HSE06 on r2SCAN geometries run on low-density amorphous structure of InGaZnO₄ at 4.75 grams per cubic centimetre, O atom (neighbours Ga at 1.79 Å (which has 3 O), Zn at 1.92 Å (4 O), In at 2.15 Å (5 O); 2.66 Å from the defect) at an O vacancy (charge +1; the missing O was bonded to 1 In and 2 Ga; nearest metals Ga at 1.9 Å, In at 2.2 Å, Ga at 2.6 Å, Zn at 3.2 Å and Zn at 3.3 Å) (remark: a learned potential made the glass; this form is never the stable one in HSE06) finished: spin-up minus spin-down s-electron count in the atomic PAW sphere = 0.006 electrons, p-orbital spin population in the atom's PAW sphere = 0.054 electrons
r2SCAN+rVV10 run on densified non-crystalline SiO₂, one CO2 molecule, passing through one cell's bottleneck ring (10 Si, 10 O), centered 1.97 Å from the nearest glass atom before insertion, nearest contact O···O = 2.47 Å (remark: not checked against measurements; the glass is a bond-switching model) finished: Ea for permeation (highest transition state on the easiest route through the glass vs. the free gas) = 1.76 eV, percolation barrier for diffusion through the glass, measured from the deepest site = 2.06 eV, zero-point vibrational energy correction to the permeation barrier height = 0.05 eV